Calculated properties

At the HSE06 level, B_i in cubic ordered Ga0.875Al0.125As (space group F-43m) (alloy with ordered site occupancies) (remark: a lower state may be missing; a further charge may be stable; this method missed its lab check) shows a highest stable charge of 1 e and a lowest stable charge of -1 e.